ScZrAs₂ (scandium zirconium arsenide) (I4₁/amd); r2SCAN; net magnetization 0.00 Bohr magnetons per atom
ZnSnN₂ (zinc tin nitride) (P3m1); HSE06+D3; calculated band gap 1.99 eV
(NH₃OH)₂C₄O₄N₁₀·H₂O (P1̄); r2SCAN+rVV10; shear modulus G 9 GPa; modulus of elasticity in tension 24 GPa
Ca₃Al₂O₆ (calcium aluminum oxide) (I4/mmm); r2SCAN+rVV10; electron density-of-states effective mass 1.09 m0; DOS effective mass md* for holes 2.16 m0; smallest vertical gap to the next band up among states near the conduction band edge 1.03 eV; minimum directional electron effective mass 0.71 m0; maximum directional electron effective mass 2.27 m0; energy separation between the CBM and the opposite-spin conduction band edge 0.00 eV
BiGa2Se4 (P4/nnc); r2SCAN; shear modulus G 18 GPa; modulus of elasticity in tension 43 GPa
Ba₄SnS₅ (barium tin sulfide) (I4/m); r2SCAN+rVV10; formation energy -2.02 eV atom⁻¹
Ba₈Sr₇RuO₂(O₂)₁₅ (P1); HSE06; calculated band gap 2.06 eV
BaPdTl₃ intermetallic (I4mm), (112) face; RPBE (remark: on the Tl side of (112), next to Ba, Pd and Tl); final-state energy EFS for H₂ dissociation (adjacent fragments, RPBE) 0.34 eV